DFT results

r²SCAN+rVV10 predicts that the (11-1) surface of ZrSnO4 (space group P2/c) has a VBM depth below vacuum of 7.22 eV.
DFT-r2SCAN gives the (110) surface of chalcopyrite CuBSe2 (space group I-42d) a VBM depth below vacuum of 5.28 eV.
DFT-r2SCAN gives the (001) surface of UTiNb2O10 (space group Fddd) a VBM depth below vacuum of 8.99 eV.
r²SCAN+D4 predicts that the (010) surface of GaS2 (space group P-1) has a VBM depth below vacuum of 5.32 eV.
r²SCAN+U predicts that the (11-2) face of Na3Cu2FeO6 (space group No. 12) has a VBM depth below vacuum of 4.74 eV.
DFT-r2SCAN gives the (110) face of TaNbO2N2 (space group No. 12) a VBM depth below vacuum of 6.74 eV.
r²SCAN+rVV10 predicts that the (110) surface of PbGeS2 (space group Pmc21) has a VBM depth below vacuum of 4.88 eV.
DFT-r2SCAN predicts that the (11-20) surface of Cd3InAlO6 (space group R3m) has a VBM depth below vacuum of 5.44 eV.